Gd/Ta-codoped Hf₀.₅Zr₀.₅O₂ in the antipolar Pbca phase, 3.12 cation% Gd and 3.12 cation% Ta, 0 GPa, Hf₁₅Zr₁₅GdTaO₆₄ quasirandom supercell, single configuration; r²SCAN (remark: not checked against measurements); minimum pseudocubic lattice parameter: 5.033 Å; intermediate pseudocubic lattice parameter: 5.088 Å; longest edge of the pseudocubic cell: 5.254 Å
clean Si(100)-p(2×2) with buckled dimers, Cl atom (in Cl2Zr; bonded to Zr; one of 2 alike) of reacted ZrCl4 (split into Cl2Zr (on Si) and 2 × Cl (on Si)), coverage 0.85 × 10¹⁴ cm⁻²; PBEsol ΔSCF on r²SCAN+rVV10 geometries (remark: not checked against measurements; other products may be lower); ΔEB(Cl 2p3/2) relative to Zr-bonded Cl in ZrCl₄ gas: -2.16 eV
solution-phase reaction H₂O₂ + GeH₂(GeH₃)₂ → GeH₂(OOH)(GeH₃) + GeH₄ (solvent: water), solutes in molecular (undissociated) form, 1 M in pure water, implicit solvation only; DLPNO-CCSD(T)/CBS//B3LYP-D4 plus ωB97M-V/SMD solvation (remark: checked against only a few measurements); ΔrG(25 °C): 19.1 kJ/mol
Ag [Fm-3m], free-standing 0.77 nm diameter [111] nanowire, 19 atoms per repeat; r²SCAN (remark: not checked against measurements); excess energy with respect to bulk at 0 K: 0.649 eV atom⁻¹; (E − E_bulk)/A at 0 K (A the nominal surface area): 1.15 J/m2
gas-phase elimination of the NH₂⁻ anion from Sn(NH₂)₃⁻ to leave Sn(NH₂)₂; ωB97M-V//ωB97X-D3(BJ) (remark: not checked against measurements); ΔE_diss(0 K): 2.55 eV
wurtzite AlN with Ca on 8.33% of the cation sites and Si on 8.33% of the cation sites, stress-free, one quasi-random Al40Ca4Si4N48 cell; LDA (remark: not checked against measurements); unit-cell parameter a: 3.124 Å; unit-cell edge c: 5.000 Å
VAl₃ [No. 139], Alᵢ, tetragonal D0_22-ordered, space group I4/mmm (No. 139); RPBE + transition-state theory with r²SCAN vibrations (remark: the same calculation in r2SCAN missed its lab check on diffusion in compounds); log10 of the basal-plane defect diffusion coefficient in cm²/s at 300 °C: -8.5
FSG (SiOF) with 7 at.% F (modeled as Si₃₆F₈O₆₈), reaction Si-O + HF → Si-F + H-O of one molecule with one Si-O bond, one bond selected for low E_product, r = 1.63 Å, θ(Si–O–Si) = 123°, nearest neighbors of attacked Si: 4 O, of leaving O: 2 Si; r²SCAN+rVV10 (remark: not checked against measurements; the glass is a bond-switching model); pre-reactive complex energy relative to the separated reactants (free molecule and empty glass): -0.45 eV
Ti4/Co(0001), lowest total energy among the structures sampled, no cluster-surface reaction; r²SCAN+rVV10 (remark: this method missed its lab check; its magnetic state differs between methods); Eb = [n E_adatom/slab − E_cluster/slab − (n − 1) E_slab]/n: -0.15 eV; detachment energy of one atom to an isolated adatom: -0.22 eV; energy per atom relative to the bulk metal: 0.04 eV; binding energy per atom relative to free atoms (positive = bound): 4.83 eV; fragmentation energy into adsorbed clusters of 2 and 2 atoms: -0.01 eV
bare (100) face of TiN, surface Ti atom (bonded to 5 N, and to N of the adsorbate; 0.1 Å below the adsorbate-free surface's top heavy atom) beside intact adsorbed Zr(NMe2)4, coverage 0.86 × 10¹⁴ cm⁻²; r²SCAN on r²SCAN+rVV10 geometries; ground-state QTAIM charge of Ti: 1.77 e; q_Bader(Ti) with the core hole (hole charge included): 1.40 e
α-cristobalite SiO₂(101) bearing 4.9 single silanols per nm², after substitution of 0.6 OH per nm² by F, 1.63 nm² supercell; RPBE//r²SCAN+rVV10; surface-modification-induced change in vacuum level relative to the electrostatic potential at the slab center: 0.06 eV
zinc-blende SiGe [No. 216], Rh_{Si}, ordered compound, not a random alloy, M_tot(q = +1) = 0 μB, M_tot(q = 0) = 1 μB; r²SCAN (remark: the same atoms are lower as another defect; this method missed its lab check); (+1/0) defect level above the top of the valence band: 0.36 eV; (+1/0) defect level below the bottom of the conduction band: 0.41 eV
dissociation step Zn(C5H7O2)* → Zn* + C5H7O2* (C5H7O2 = acetylacetonate) on Cu(111), acac: acetylacetonate; r²SCAN+rVV10//rev-vdW-DF2 (remark: this method puts whole depositions too far uphill); ΔE_rxn (species adsorbed separately): 0.79 eV
(001) face of bare monoclinic WO₃, ordered monolayer of the thiol C11H24OS (R-SH → RS* + H*, R = 11-hydroxyundecyl, H* on a surface anion), grafting density 3.69 molecules/nm², 2 per simulation cell; rev-vdW-DF2 (remark: this kind of calculation missed its lab check; such changes were mostly too negative; protons moved, so the layer isn't quite the equation's product); work function change upon coating (vacuum level shift, no band bending): -1.39 eV
Al [Fm-3m], in shear on (110) along [001], other stresses relaxed; RPBE (remark: not checked against measurements; in r2SCAN an instability sets in before the peak); engineering shear strain at peak shear stress: 29.6 %
amorphous InGaZnO4 of low density (5.24 g/cm³), O atom (bonded to 2 In and 1 Ga at 1.79 to 2.11 Å), defect-free, quenched sample 4; HSE06 on r²SCAN geometries (remark: such values missed their lab check; a learned potential made the glass); ¹⁷O quadrupolar coupling constant C_Q: 5.98 MHz
amorphous Al₂O₃ surface with an OH density of 7.2 nm⁻², reaction [C6H4N3]* + MoO2Cl2 → Cl* + [C6H4N3]MoO2Cl at a full inhibitor layer of benzotriazole (bound by benzotriazole + OH* → C6H4N3* + H2O; 3.6 per nm²), less one molecule per cell,, in-plane cell area 1.11 nm², pressure of the gas 10 Pa; transition-state theory on HSE06-D3(BJ)//r²SCAN+rVV10 (remark: not checked against measurements; from a constrained structure, not a true saddle; one patch of a glass that a learned potential made; the slab has a lower form; with estimated vibrations); common logarithm of the net per-site reaction rate in s⁻¹ at 250 °C, competition from other reactions ignored: -7.0; common logarithm of the net per-site reaction rate in s⁻¹ at 400 °C, competition from other reactions ignored: -5.7; common logarithm of the net per-site reaction rate in s⁻¹ at 550 °C, competition from other reactions ignored: -4.9
wurtzite AlN [P63mc], V on Al's site, charge +2, no free-carrier scattering, 1e20 defects/cm³, 300 K, relaxation-time approximation; HSE06 (partly with r²SCAN force constants) + T-matrix and Boltzmann transport (remark: the same calculation in r2SCAN missed its lab check on dopants that give free carriers; the defect's scattering is probably a little low); phonon frequency at 50% cumulative lattice thermal conductivity: 3.8 THz; phonon mean free path at 50% cumulative thermal conductivity: 480 nm
a-SiO₂ with OH:Si = 1:6 (Si₃₆O₇₅H₆ cell), one Kr atom, at the minimum-energy site of one simulation cell, centre 3.26 Å from the closest atom of the guest-free glass, closest contact Kr···O = 3.29 Å; r²SCAN on r²SCAN+rVV10 geometries (remark: not checked against measurements; the glass is a bond-switching model); dissolution energy (referenced to the free gas, negative if favorable): -0.05 eV
otherwise H-saturated 4H-SiC(0001̄), reaction SiCl2(g) → SiCl2* (addition to dangling bonds; the Si atom bridges the two sites) at two neighbouring top atoms (bare C and bare C), 0.98 nm² supercell; r²SCAN+rVV10; d(Si–C) in the product (shorter of the two new bonds): 1.93 Å; d(Si–C) in the product (longer of the two new bonds): 1.93 Å
isolated Sc⁰–Nb⁰ atom pair, lowest electronic state found, classical scattering, repulsive part of the potential, vs. center-of-mass energy; scalar-relativistic MP2 (remark: not checked against measurements; far from CCSD(T), as second order isn't enough); σm at 100 eV: 3.88 Å²; σm at 300 eV: 2.43 Å²; σm at 1000 eV: 1.31 Å²
CH₄ on the rutile SnO₂(110) facet, hydroxylated with 4.7 terminal and 4.7 bridging OH per nm², 0.78 intact molecules per nm²; r²SCAN+rVV10 (remark: not checked against measurements; depends on the slab's thickness); E_slab+ads − E_slab − E_ads,free: -0.17 eV
perovskite SrTiO3, (111) film at +0.5% biaxial strain, space group Cc, pseudocubic axes a ≤ b ≤ c, single domain at 0 K and fixed strain; LDA (remark: the same calculation in r2SCAN+rVV10 missed its lab check; functionals disagree on how polar it is; seems to include a switch that may be irreversible; the cell is polar, so this may be a frozen ferroelectric's response; omits the quantum motion that keeps real SrTiO3 non-polar); out-of-plane εr between E = −1 and +1 MV/cm: 285; electric-field-induced polarisation at 1 MV/cm along the stiffer of the two film-normal directions: 17.75 μC/cm²; stored energy density at an out-of-plane field of 1 MV/cm in the stiffer direction: 5.94 J/cm³
wurtzite GaN with Y on 8.33% of the cation sites, (0001) film at +2% biaxial strain, one quasi-random Ga44Y4N48 cell; LDA (remark: not checked against measurements); unit-cell parameter a: 3.270 Å; unit-cell edge c: 5.104 Å
a 6-atom Au cluster on Ti(0001), lowest form found, unreacted with the surface; RPBE (remark: the same calculation in r2SCAN+rVV10 missed its lab check; the slab's magnetism may be an artefact); Eb = [n E_adatom/slab − E_cluster/slab − (n − 1) E_slab]/n: -0.04 eV; detachment energy of one atom to an isolated adatom: -0.01 eV; energy per atom relative to the bulk metal: -1.15 eV; binding energy per atom relative to free atoms (positive = bound): 3.61 eV; fragmentation energy into adsorbed clusters of 4 and 2 atoms: -0.21 eV; fragmentation energy into adsorbed clusters of 3 and 3 atoms: -0.10 eV
Al₄Zr₃C₆ [No. 166], after r2SCAN structural relaxation; r²SCAN + SOC; Fermi velocity averaged over the Fermi surface: 5.13 ×10⁵ m/s
the gas-phase reaction In(OtBu)3 + H2S → In(OtBu)2(SH) + tBuOH; PBE0-D3(BJ) (remark: not checked against measurements); ΔH_298K for the reaction: -60.6 kJ/mol; reaction entropy ΔSr (298 K, 1 bar): 40 J/(mol K)
free-standing 1T-PtSe₂ monolayer with Ta at the Pt site; r²SCAN+rVV10 (remark: not checked against measurements); formation energy when neutral (from bcc Ta and fcc Pt): -0.57 eV
gas-phase reaction P(NHtBu)3 → P(NH2)(NHtBu)2 + Me2C=CH2; r²SCAN-D4//PBE0-D3(BJ) (remark: not checked against measurements); ΔH_298K for the reaction: 62.9 kJ/mol
gas-phase reaction Ni(CO)3(SMe2) → Ni(CO)2(SMe2) + CO; a collision-limit estimate on r²SCAN-D4//PBE0-D3(BJ) (remark: not checked against measurements); upper bound on log10(k∞/s⁻¹) at 200 °C: 3.0; upper bound on log10(k∞/s⁻¹) at 300 °C: 5.6; upper bound on log10(k∞/s⁻¹) at 400 °C: 7.4
one Pt atom on free-standing monolayer 1H-MoS₂ with one S vacancy in the top face, under 2% biaxial tensile strain; HSE06+rVV10 on r²SCAN+rVV10 geometries (remark: not checked against measurements); permeation barrier through the sheet from the upper side, relative to the adsorption site where the atom lands: 4.35 eV; out-of-plane diffusion barrier across the sheet from the bottom side, from the landing site: 1.47 eV
the gas-phase reaction cyclo[CH(SiCl3)CHCHCHCH] → cyclo[C(SiCl2)CHCHCHCH] + HCl; optB88-vdW//PBE0-D3(BJ) (remark: not checked against measurements); ΔH_298K of reaction: 269.9 kJ/mol